{"compound": "SiO2 on Si(110)", "system": "Si dangling bond (backed by three Si, a centre of the Pb family) near the interface, 0.7 Å into the Si from interface 2, total charge 0, reaction: Si• + H2O → Si-OH + H", "method": "RPBE", "remark": "one path at one site in one model; the bonds that change differ from those named; the released atom ends up bonded, not free; the products have a lower arrangement; not checked against measurements", "energy of the final state relative to the neutral dangling bond alone and H2O in the gas [eV]": 1.21}
{"compound": "Si dangling bond back-bonded to two N and one O near the Si4O5N2/Si(001) interface", "system": "1.9 Å into the amorphous Si4O5N2 from interface 1, total charge 0, reaction: Si• + H2O → Si-OH + H", "method": "DFT (r2SCAN)", "remark": "one path at one site in one model; an end point may not be fully relaxed; not checked against measurements", "energy of the final state relative to the neutral dangling bond alone and H2O in the gas [eV]": -0.46}
{"compound": "a Ga dangling bond (backed by three N) near the interface of SiO2 on the polar faces of Al0.25Ga0.75N", "system": "0.6 Å into the Al0.25Ga0.75N from interface 1, the metal face, (0001), of Al0.25Ga0.75N against SiO2, total charge 0, reaction: Ga• + H2O → Ga-OH + H", "method": "HISS", "remark": "one path at one site in one model; the released atom ends up bonded, not free; an end point may not be fully relaxed; may include a change elsewhere in the stack; the end is hardly a minimum; the products have a lower arrangement; not checked against measurements", "energy of the final state relative to the neutral dangling bond alone and H2O in the gas [eV]": 0.41}
{"compound": "As_2O≡Ga• near Al2O3 on cation-terminated In0.5Ga0.5As(001)", "system": "0.5 Å into the In0.5Ga0.5As from interface 2, the lower cation-terminated (001) face of In0.5Ga0.5As against Al2O3, total charge 0, reaction: Ga• + H2O → Ga-OH + H", "method": "DFT (r2SCAN)", "remark": "one path at one site in one model; the released atom ends up bonded, not free; the products have a lower arrangement; not checked against measurements", "energy of the final state relative to the neutral dangling bond alone and H2O in the gas [eV]": 0.13}
{"compound": "Ga dangling bond back-bonded to three N atoms near the interface of Si3N4 on the polar faces of Al0.25Ga0.75N", "system": "0.6 Å into the Al0.25Ga0.75N from interface 1, the metal face, (0001), of Al0.25Ga0.75N against Si3N4, total charge 0, reaction: Ga• + H2O → Ga-OH + H", "method": "HISS", "remark": "one path at one site in one model; the bonds that change differ from those named; the products have a lower arrangement; not checked against measurements", "energy of the final state relative to the neutral dangling bond alone and H2O in the gas [eV]": 0.01}
{"compound": "trivalent Si center back-bonded to two Si atoms and one O atom near the Si(001)/HfSiO4 interface", "system": "0.6 Å into the Si from interface 2, the lower (001) face of Si against HfSiO4, total charge 0, reaction: Si• + H2O → Si-OH + H", "method": "HISS", "remark": "one path at one site in one model; the bonds that change differ from those named; the released atom ends up bonded, not free; the products have a lower arrangement; not checked against measurements", "energy of the final state relative to the neutral dangling bond alone and H2O in the gas [eV]": -0.32}
{"compound": "a Si dangling bond (backed by three Si) near the interface of HfO2 on Si(001)", "system": "0.7 Å into the Si from interface 2, the lower (001) face of Si against HfO2, total charge 0, reaction: Si• + H2O → Si-OH + H", "method": "hybrid DFT (HSE06)", "remark": "one path at one site in one model; the released atom ends up bonded, not free; an end point may not be fully relaxed; the path dips below its end; not checked against measurements", "energy of the final state relative to the neutral dangling bond alone and H2O in the gas [eV]": -0.90}
{"compound": "near-interface Ge dangling bond backed by three Ge, GeO2 on Ge(001)", "system": "1.5 Å into the Ge from interface 2, total charge 0, reaction: Ge• + H2O → Ge-OH + H", "method": "r2SCAN+rVV10", "remark": "one path at one site in one model; the released atom ends up bonded, not free; an end point may not be fully relaxed; the path dips below its end; not checked against measurements", "energy of the final state relative to the neutral dangling bond alone and H2O in the gas [eV]": 0.73}
{"compound": "dangling-bond center P2O≡In• near the interface between Al2O3 and an In-terminated InP(001) substrate", "system": "0.4 Å into the InP from interface 2, the lower cation-terminated (001) face of InP against Al2O3, total charge 0, reaction: In• + H2O → In-OH + H", "method": "r2SCAN+rVV10", "remark": "one path at one site in one model; the released atom ends up bonded, not free; the products have a lower arrangement; not checked against measurements", "energy of the final state relative to the neutral dangling bond alone and H2O in the gas [eV]": 0.16}
{"compound": "Ge•(Si₂Ge) dangling bond near the relaxed Si0.5Ge0.5(001)/SiO2 boundary", "system": "0.9 Å into the Si0.5Ge0.5 from interface 1, total charge 0, reaction: Ge• + H2O → Ge-OH + H", "method": "r2SCAN+rVV10", "remark": "one path at one site in one model; the released atom ends up bonded, not free; the products have a lower arrangement; not checked against measurements", "energy of the final state relative to the neutral dangling bond alone and H2O in the gas [eV]": 0.15}
{"compound": "threefold-coordinated Ga with a dangling bond, bonded to two As and one O, near the interface of Al2O3 on the Ga-terminated GaAs(001) surface", "system": "0.8 Å into the GaAs from interface 1, the upper cation-terminated (001) face of GaAs against Al2O3, total charge 0, reaction: Ga• + H2O → Ga-OH + H", "method": "hybrid DFT (HSE06)", "remark": "one path at one site in one model; the released atom ends up bonded, not free; an end point may not be fully relaxed; the products have a lower arrangement; not checked against measurements", "energy of the final state relative to the neutral dangling bond alone and H2O in the gas [eV]": 0.21}